DFT results

Compound  Space group  System  Method  Result
monoclinic Mo₂As₃  P2₁/m  -  DFT (r2SCAN)  density of states within about 0.2 eV of the Fermi level 0.426 states/eV per atom
cubic RuCoGa₂  Fm3̄m  (110)-oriented surface, d_slab = 6.2 Å  hybrid DFT (HSE06)  density of states within about 0.2 eV of the Fermi level 0.291 states/eV per atom; spin polarisation near the Fermi level 5.53 %; largest spin moment on one atom 1.800 μB